MoOF4 adsorbed on Mo(110) precovered with 10.7 O per nm², 1.12 nm² cell by r2SCAN+rVV10//rev-vdW-DF2 (remark: the same calculation in rev-vdW-DF2 missed its lab check on clean surfaces; the layer rearranges into a higher form than its reference, and a lower one may exist; an adsorbed state may be short-lived; the layer has a lower arrangement that the search missed) -> E_ads (negative if bound) -2.13 eV
amorphous indium gallium oxide with an atomic In:Ga ratio of 1:1, Ga atom (neighbours O at 1.95, 1.95, 1.97 and 1.97 Å; H at 1.55 Å; nearest metal In at 2.82 Å; 1.55 Å from the defect) at interstitial H (charge -1; as H on metal; nearest metals Ga at 1.5 Å, In at 2.0 Å, In at 2.8 Å, Ga at 3.1 Å and In at 3.5 Å) by r²SCAN (remark: not checked against measurements; a learned potential made the glass; usually not the lowest form at this charge; without the cell's charged background, about 0.2 eV higher per unit of positive charge; with the core hole its sign may differ) -> initial-state gallium 1s core-electron binding energy minus its mean value in the film without defects -0.02 eV, initial-state contribution to the Ga 1s binding energy shift, referenced to the same atom with no defect present -0.17 eV
amorphous As2Se3, reaction As-Se + H2 → As-H + H-Se of one molecule with one As-Se bond, mean over 3 typical bonds by r2SCAN on r2SCAN+rVV10 geometries (remark: the same calculation in r2SCAN+rVV10 missed its lab check on reaction energies; a learned potential made the glass; many such bonds gave no path; at some sites the attacked bond doesn't fully break) -> energy of reaction from the separated gas molecule and glass, negative when energetically favored 0.70 eV
Dy/Ta co-substituted anatase TiO2 with 1 Dy and 1 Ta on the Ti sublattice per 16 f.u., lowest arrangement found, stress-free, space group P1 by PBEsol (remark: not checked against measurements) -> lowest non-acoustic phonon frequency at the gamma point (48-atom cell, LO-TO splitting omitted) 53 cm^-1, highest Γ-point optical phonon frequency (48-atom cell, without LO-TO splitting) 857 cm^-1